Compound & Symmetry & System & Method & Remark & Result \\
\hline
monoclinic hafnium oxide & P2$_{1}$/c & hafnium self-interstitial ($\mathrm{Hf_{i}}$), net spin 1 μB at charge +3 and 0 μB at charge +2 & DD-r²SCAN & the host also self-traps holes; such values missed their lab check & vertical emission energy if radiative (hole capture at charge +2) 3.62 eV; vertical photoionization energy (hole release from charge +3) 5.31 eV \\
silicon-I & - & substitutional vanadium atom, net spin 1 μB at charge 0 and 2 μB at charge -1 & DD-r²SCAN & the spin is unsure; such values missed their lab check & vertical emission energy if radiative (electron capture at charge 0) 0.89 eV; vertical photoionization energy (electron release from charge -1) 0.96 eV; vertical emission energy if radiative (hole capture at charge -1) 0.18 eV; vertical photoionization energy (hole release from charge 0) 0.25 eV \\
4H-silicon carbide & - & gold at an interstitial site ($\mathrm{Au_{i}}$), net spin 1 μB at charge +2 and 0 μB at charge +1, in a metastable form at charge +1 & DD-r²SCAN & such values missed their lab check & vertical emission energy if radiative (electron capture at charge +2) 2.54 eV; vertical photoionization energy (electron release from charge +1) 3.18 eV; vertical emission energy if radiative (hole capture at charge +1) 0.32 eV; vertical photoionization energy (hole release from charge +2) 0.97 eV \\
beta-silicon nitride & - & magnesium incorporated on the silicon sublattice adjacent to a nitrogen vacancy ($\mathrm{Mg_{Si}}$–$\mathrm{V_{N}}$), on the N site with 3 Si neighbours at a mean 1.73 Å, net spin 1 μB at charge 0 and 0 μB at charge -1 & HISS & one charge is never the lowest (negative U); such values missed their lab check & vertical emission energy if radiative (electron capture at charge 0) 3.03 eV; vertical photoionization energy (hole release from charge 0) 3.60 eV \\
wurtzite gallium nitride & P6$_{3}$mc & manganese incorporated on the gallium sublattice adjacent to a gallium vacancy ($\mathrm{Mn_{Ga}}$–$\mathrm{V_{Ga}}$), net spin 1 μB at charge +2 and 2 μB at charge +1 & hybrid DFT (HSE06) & the spin is unsure; may be a broken-symmetry spin state; such energies were too low in their lab check & vertical emission energy if radiative (electron capture at charge +2) 2.05 eV; vertical photoionization energy (hole release from charge +2) 1.16 eV \\